Computed values

## (101) surface of α-cristobalite SiO₂ with a single-silanol density of 4.9 nm⁻², V atom (in C3H8O3V; bonded to 3 O, and to O of the surface) of the adsorbed product of the step O-VO(OiPr)2* + H2O → O-VO(OH)(OiPr)* + iPrOH (earlier: VO(OiPr)3 binds at O-H and loses OiPr as iPrOH), at a coverage of 0.61/nm²
PBEsol ΔSCF on r²SCAN+rVV10 geometries results
remark: not checked against measurements; the product may have lower forms; less sure, as electrons probably drifted into a level that the hole pulls down; less sure for a transition metal in a compound
core-level V 2p3/2 binding-energy shift (relative to V bonded to 4 O in gaseous VO(OiPr)3): 0.78 eV